When Co5Al4Si (P4/mmm) is calculated with DFT-LDA, the net spin moment is 0.10 μ_B/atom.
We ran AM05 on L12 Ni3In (uniaxial [001] strain of -1.2%) and found that its net spin moment is 0.18 μ_B/atom.
We ran r²SCAN on CrAl (Pm-3m) (remark: not the ground state) and found that its net spin moment is 1.42 μ_B/atom.
When PbRuTeO6 (P312) (-1% biaxial strain in the (0001) plane) is calculated with HISS, the net spin moment is 0.22 μ_B/atom.